First-principles data

With rev-vdW-DF2, we obtain for the reaction Ru(CH2CHCHCH2)(PhEt)* → Ru(cyclo[C(CH2CH2)CHCHCHCHCH])(CH2CHCHCH2)* + H* on Ru(10-15) precovered with 5.9 CO per nm² (1.69 nm² cell, PhEt: ethylbenzene) a length of the breaking C-H bond in the transition state of 1.63 Å, a ν‡ (magnitude of the imaginary frequency, fixed slab) of 886 cm⁻¹, a net atomic Bader charges summed over the adsorbate in the transition state of -0.28 e and a ZPE(TS) − ZPE(reactant state) of -0.14 eV.
With rev-vdW-DF2, we obtain for dissociation of adsorbed Ni(CH<sub>2</sub>CHCH<sub>2</sub>)<sub>2</sub> into Ni(CH<sub>2</sub>CHCH<sub>2</sub>)(CH<sub>2</sub>CHCH)* and H* on Ni-terminated δ-Ni<sub>2</sub>Si(100) (lattice parameters b < a < c) bearing 13.4 Si atoms per nm² (lateral cell area: 1.05 nm²) (remark: the surface itself rearranges) a length of the breaking C-H bond in the transition state of 1.63 Å, a ν‡ (magnitude of the imaginary frequency, fixed slab) of 865 cm⁻¹, a net atomic Bader charges summed over the adsorbate in the transition state of -1.86 e and a ZPE(TS) − ZPE(reactant state) of -0.19 eV.